Computed values

compound & system & method & remark & infrared intensity (per cell, field normal to the surface) [km/mol] \\
\hline
Si(001)-2×1 with adsorbed H on all spectator sites & band of the Si-H stretch of SiH bonded to two Si (one mode per cell) at the reacting site after the step Cl* + H* → HCl(g) (with both atoms from the first of two neighbouring top atoms that aren't dimerised (SiH-Cl and SiH-H); each site atom also has an outer H), cell covering 2.4 square nanometres & rev-vdW-DF2 & not checked against measurements; the product may have lower forms & 14 \\
(101)-oriented alpha-cristobalite SiO$_2$ with 4.9 Q3 Si-OH surface sites per nm² & band of the bend of OH bonded to Hf (2 modes per cell) at the reacting site before the step Hf-O-H* + SiH3(NiPr2) → Hf-O-SiH3* + HNiPr2 (earlier: HfCl4 binds at O-H and loses Cl as HCl, then H2O replaces the grafted group's Cl with OH, releasing HCl (three times)), cell covering 1.6 square nanometres & PBEsol & not checked against measurements; less sure, as it couples to atoms that were held & 3.7 \\